| Compound | Case | Theory | Remark | Result |
|---|---|---|---|---|
| gas-phase reaction BH2(NEtMe) → BH2(NHMe) + C2H4 | - | PBE0-D3(BJ) | - | absolute value of the TS imaginary frequency 2197 1/cm; d_TS(C-H), breaking bond 1.424 Å; d_TS(N-C), breaking bond 1.994 Å; R_TS(N-H) for bond formation 1.349 Å |
| gas-phase reaction Al(N(CH3)2)2Cp → AlH(N(CH3)2)Cp + CH3NCH2 | - | PBE0-D3(BJ) | - | TS imaginary mode frequency (absolute value) 470 1/cm; d_TS(C-H), breaking bond 1.847 Å; d_TS(Al-N), breaking bond 1.99 Å; r(Al···H) of the newly forming bond in the transition structure 1.706 Å |
| gas-phase reaction tmeda → CH3N(CH3)CHCH2 + HN(CH3)2 | tmeda: tetramethylethylenediamine | PBE0-D3(BJ) | - | TS imaginary mode frequency (absolute value) 992 1/cm; d_TS(C-H), breaking bond 1.727 Å; d_TS(C-N), breaking bond 1.535 Å; r(N···H) of the newly forming bond in the transition structure 1.146 Å |
| the gas-phase reaction SiMe3(NiPr2) → SiHMe3 + iPrN=CMe2 | - | PBE0-D3(BJ) | - | absolute value of the TS imaginary frequency 512 1/cm; d_TS(C-H), breaking bond 2.004 Å; d_TS(Si-N), breaking bond 1.942 Å; R_TS(Si-H) for bond formation 1.681 Å |
| gas-phase reaction Pb(OiPr)2 → Pb(OH)(OiPr) + propene | - | PBE0-D3(BJ) | - | absolute value of the TS imaginary frequency 1378 1/cm; d_TS(C-H), breaking bond 1.583 Å; d_TS(O-C), breaking bond 1.653 Å; R_TS(O-H) for bond formation 1.119 Å |
| gas-phase reaction SiHMe(OEt)2 + NH3 → SiHMe(NH2)(OEt) + EtOH | - | PBE0-D3(BJ) | - | absolute value of the TS imaginary frequency 1100 1/cm; d_TS(N-H), breaking bond 1.232 Å; d_TS(Si-O), breaking bond 2.027 Å; R_TS(O-H) for bond formation 1.249 Å; R_TS(Si-N) for bond formation 1.858 Å |
| the gas-phase reaction InMe2(NEtMe) → InMe2(NHMe) + C2H4 | - | PBE0-D3(BJ) | - | absolute value of the TS imaginary frequency 1051 1/cm; d_TS(C-H), breaking bond 1.678 Å; d_TS(N-C), breaking bond 1.532 Å; R_TS(N-H) for bond formation 1.158 Å |
| gas-phase reaction Al(NEtMe)3 + NH3 → Al(NH2)(NEtMe)2 + HNEtMe | - | PBE0-D3(BJ) | - | absolute value of the TS imaginary frequency 1290 1/cm; d_TS(N-H), breaking bond 1.267 Å; d_TS(Al-N), breaking bond 1.947 Å; R_TS(N-H) for bond formation 1.363 Å; R_TS(Al-N) for bond formation 1.953 Å |
| the gas-phase reaction SiMe2(OMe)2 + H2O → SiMe(OH)(OMe)2 + CH4 | - | PBE0-D3(BJ) | - | absolute value of the TS imaginary frequency 1230 1/cm; d_TS(O-H), breaking bond 1.239 Å; d_TS(Si-C), breaking bond 2.200 Å; R_TS(C-H) for bond formation 1.351 Å; R_TS(Si-O) for bond formation 1.883 Å |
| gas-phase reaction GaI3 + NH3 → GaI2(NH2) + HI | - | ωB97M-V | - | absolute value of the TS imaginary frequency 278 1/cm; d_TS(N-H), breaking bond 1.732 Å; d_TS(Ga-I), breaking bond 3.224 Å; R_TS(I-H) for bond formation 1.696 Å; R_TS(Ga-N) for bond formation 1.862 Å |
| gas-phase reaction AlH2(OMe) → AlH + MeOH | - | PBE0-D3(BJ) | - | absolute value of the TS imaginary frequency 1492 1/cm; d_TS(Al-H), breaking bond 1.725 Å; d_TS(Al-O), breaking bond 1.837 Å; R_TS(O-H) for bond formation 1.303 Å |
| the gas-phase reaction Si(iPr)(OMe)3 → SiH(OMe)3 + propene | - | PBE0-D3(BJ) | - | absolute value of the TS imaginary frequency 617 1/cm; d_TS(C-H), breaking bond 1.743 Å; d_TS(Si-C), breaking bond 2.159 Å; R_TS(Si-H) for bond formation 1.594 Å |
| gas-phase reaction Fe(hfac)3 + H2O → Fe(OH)(hfac)2 + Hhfac | hfac: hexafluoroacetylacetonato | PBE0-D3(BJ) | a ground state's spin is unsure | absolute value of the TS imaginary frequency 842 1/cm; d_TS(O-H), breaking bond 1.287 Å; d_TS(Fe-O), breaking bond 2.357 Å; R_TS(O-H) for bond formation 1.147 Å; R_TS(Fe-O) for bond formation 1.908 Å |
| gas-phase reaction Zn(NMe2)2 → ZnH(NMe2) + MeN=CH2 | - | PBE0-D3(BJ) | - | absolute value of the TS imaginary frequency 678 1/cm; d_TS(C-H), breaking bond 1.601 Å; d_TS(Zn-N), breaking bond 2.039 Å; R_TS(Zn-H) for bond formation 1.677 Å |
| gas-phase reaction Pb(NEt2)2 → PbH(NEt2) + EtN=CHMe | - | PBE0-D3(BJ) | - | absolute value of the TS imaginary frequency 730 1/cm; d_TS(C-H), breaking bond 1.753 Å; d_TS(Pb-N), breaking bond 2.386 Å; R_TS(Pb-H) for bond formation 1.977 Å |
| gas-phase reaction SiH3Me + HF → SiH2MeF + H2 | - | PBE0-D3(BJ) | - | absolute value of the TS imaginary frequency 1091 1/cm; d_TS(F-H), breaking bond 1.218 Å; d_TS(Si-H), breaking bond 1.708 Å; d‡(H···H), forming bond 0.959 Å; R_TS(Si-F) for bond formation 1.973 Å |
| gas-phase reaction Pt(MeCp)Me3 + HF → Pt(MeCp)Me2F + CH4 | - | PBE0-D3(BJ) | - | absolute value of the TS imaginary frequency 992 1/cm; d_TS(F-H), breaking bond 1.248 Å; d_TS(Pt-C), breaking bond 2.323 Å; R_TS(C-H) for bond formation 1.327 Å; R_TS(Pt-F) for bond formation 2.246 Å |
| gas-phase reaction SiMeCl3 + H2O → SiMeCl2(OH) + HCl | - | PBE0-D3(BJ) | - | absolute value of the TS imaginary frequency 224 1/cm; d_TS(O-H), breaking bond 1.052 Å; d_TS(Si-Cl), breaking bond 2.565 Å; R_TS(Cl-H) for bond formation 1.765 Å; R_TS(Si-O) for bond formation 1.789 Å |
| the gas-phase reaction Ti(OMe)3(OEt) → Ti(OH)(OMe)3 + C2H4 | - | PBE0-D3(BJ) | - | absolute value of the TS imaginary frequency 1938 1/cm; d_TS(C-H), breaking bond 1.363 Å; d_TS(O-C), breaking bond 1.932 Å; R_TS(O-H) for bond formation 1.296 Å |
| gas-phase reaction Al(CH3)ClI → AlI + CH3Cl | - | PBE0-D3(BJ) | - | TS imaginary mode frequency (absolute value) 770 1/cm; d_TS(Al-Cl), breaking bond 2.303 Å; d_TS(Al-C), breaking bond 2.715 Å; r(C···Cl) of the newly forming bond in the transition structure 2.254 Å |
| gas-phase reaction SbMe3 + NH3 → SbMe2(NH2) + CH4 | - | PBE0-D3(BJ) | - | absolute value of the TS imaginary frequency 834 1/cm; d_TS(N-H), breaking bond 1.138 Å; d_TS(Sb-C), breaking bond 2.726 Å; R_TS(C-H) for bond formation 1.631 Å; R_TS(Sb-N) for bond formation 2.205 Å |
| the gas-phase reaction RuCl3 + SiH4 → RuHCl2 + SiH3Cl | - | PBE0-D3(BJ) | - | absolute value of the TS imaginary frequency 161 1/cm; d_TS(Si-H), breaking bond 2.660 Å; d_TS(Ru-Cl), breaking bond 2.396 Å; R_TS(Ru-H) for bond formation 1.567 Å; R_TS(Cl-Si) for bond formation 2.389 Å |
| gas-phase reaction TaF5 + H2S → TaF4(SH) + HF | - | PBE0-D3(BJ) | - | absolute value of the TS imaginary frequency 626 1/cm; d_TS(S-H), breaking bond 1.654 Å; d_TS(Ta-F), breaking bond 2.135 Å; R_TS(F-H) for bond formation 1.147 Å; R_TS(Ta-S) for bond formation 2.584 Å |
| gas-phase reaction CrO2Cl2 + H2O → CrO2Cl(OH) + HCl | - | PBE0-D3(BJ) | - | absolute value of the TS imaginary frequency 732 1/cm; d_TS(O-H), breaking bond 1.193 Å; d_TS(Cr-Cl), breaking bond 2.786 Å; R_TS(Cl-H) for bond formation 1.534 Å; R_TS(Cr-O) for bond formation 1.883 Å |